formula & space group & case & theory & remark & work function φ [eV] \\
\hline
cubic CrRuIrGa(110) surface & F-43m, no. 216 & 6.3 Å film & DFT (LDA) & not the ground state & 4.88 \\